First-principles data

| compound | symmetry | case | theory | remark | result |
|---|---|---|---|---|---|
| the aqueous cleavage of the Si-O bond of SiF3-OSi(OH)F2 (a cluster model of SiO2) by F⁻ | - | 3 further explicit waters, etchant at 1 mol/L, associative path | PBE0-D3(BJ)/SMD//B3LYP-D4 | this method missed its lab check; the vibrations don't confirm a saddle | ΔG(TS4) vs. separated reactants (Si–O cleavage, 25 °C) -10.9 kJ/mol |
| Si | Fd-3m | N on Si's site at the 30° Shockley partial, Burgers vector 1/6⟨112⟩, line along ⟨110⟩, glide plane (111), core structure: glide set, with its core atoms paired along the line, one defect per 15.4 Å of line | DFT (r2SCAN) | this method missed its lab check | Eb to the dislocation (q = 0, Eb > 0 attractive) 1.27 eV; Eb to the dislocation (q = +1, Eb > 0 attractive) 1.25 eV |
| the gas-phase dissociative electron attachment e⁻ + SO2F2 → SO2F + F⁻ | - | - | r2SCAN-D4//ωB97X-D3(BJ) | not checked against measurements | thermochemical threshold Eth(0 K) 1.08 eV |
| amorphous In-Ga-Zn-O (In:Ga:Zn = 2:2:1) | - | O atom (bonded to 4 In; 3.94 Å from the defect) at interstitial H (charge -1; as a hydroxyl; nearest metals Zn at 2.6 Å, In at 2.7 Å, In at 2.8 Å, In at 3.0 Å and Ga at 3.2 Å) | DFT (r2SCAN) | not checked against measurements; a learned potential made the glass; metals trap two of the electrons, and in HSE06 such forms are almost never as stable as charge +1; includes a lasting rearrangement of the glass; without the cell's charged background, about 0.2 eV higher per unit of positive charge; with the core hole its sign may differ | initial-state O 1s core-level binding energy shift relative to the O average in the defect-free film 0.08 eV; initial-state O 1s core-level shift (CLS) from the same atom's binding energy in the pristine structure -0.15 eV |
| one Pb atom on free-standing pristine monolayer GaS | - | - | RPBE on r2SCAN+rVV10 geometries | not checked against measurements; assumes that the spin changes freely | out-of-plane migration barrier through the layer from the landing site 3.14 eV |
| rutile GeO2 | P42/mnm | H on O's site, in the growth that favours it most, with chemical potentials relative to the elements of -0.71 eV for H and -2.73 eV for O | r2SCAN with HSE06 band edges | not checked against measurements | energy of formation for net charge +1 with the electron chemical potential at the VBM -0.53 eV; energy of formation for net charge -1 with the electron chemical potential at the VBM 7.57 eV; defect formation energy E^f for a mid-gap Fermi level 1.35 eV |
| loss of one Cl atom from adsorbed SiCl2 to the W(110) surface, leaving SiCl* and Cl* | - | - | rev-vdW-DF2 | not checked against measurements | surface reaction energy ΔE, each adsorbate in its own cell -1.28 eV |
| gaseous Ni(MeCp)2 | - | - | PBE0-D3(BJ) | - | dipole moment 0.48 D; energy of the highest occupied molecular orbital -5.03 eV; calculated H-L gap 4.20 eV; ZPE 584.2 kJ/mol; standard molar entropy S°_m(298 K) 483 J/(mol K); harmonic wavenumber of the strongest infrared band 786 1/cm |
| oxygen vacancy in amorphous In–Zn–O (In:Zn = 2:1) | - | - | DD-PBE0 | a learned potential made the glass; may be too deep; leaves out levels buried in the valence band; some of its traps are shallow in r2SCAN, and may ionise in a larger cell | scatter (standard deviation) over sites of the occupied Kohn-Sham defect level, q = 0 0.34 eV |
| Y5Pt3 | P63/mcm | r2SCAN structure | r2SCAN + Boltzmann transport with a constant relaxation time | this method missed its lab check on Hall coefficients for a constant mean free path; the mean Hall coefficient's sign depends on the scattering that is assumed; so anisotropic that a polycrystal's value can lie far from the mean | ordinary low-field Hall coefficient RH for B ∥ a at 295 K (negative for electrons) 1.08 ×10⁻¹⁰ m³/C; ordinary part of the weak-field Hall coefficient at 295 K for H//c (RH < 0 if electron-like) -2.96 ×10⁻¹⁰ m³/C; 295 K ordinary Hall coeff. (low field, avg. over directions, − for electrons, + for holes) -0.265 ×10⁻¹⁰ m³/C |
| amorphous oxide of Ga and Zn in the atomic ratio 5:1 | - | Zn atom (neighbours O at 1.99, 2.03, 2.21 and 2.42 Å; H at 1.82 Å; nearest metal Ga at 3.00 Å; 1.82 Å from the defect) at an O vacancy holding one H (charge 0; as H on metal; the missing O was bonded to 2 Ga and 1 Zn; nearest metals Ga at 1.9 Å, Ga at 2.0 Å, Zn at 2.3 Å, Ga at 3.2 Å and Ga at 3.3 Å) | LAK on r2SCAN geometries | not checked against measurements; a learned potential made the glass; it may ionize in a larger cell; the isotropic part lacks core polarization; this form is never the stable one in HSE06 | isotropic ⁶⁷Zn hyperfine coupling constant 23.8 MHz; smallest-magnitude principal component of the zinc-67 hyperfine interaction 21.9 MHz; principal ⁶⁷Zn HFCC (middle in magnitude) 22.7 MHz; principal ⁶⁷Zn HFCC (largest in magnitude) 26.8 MHz |
| gaseous PS2 | - | name: phosphorus disulfide | ωB97X-D3(BJ) | - | zero-point energy 0.103 eV |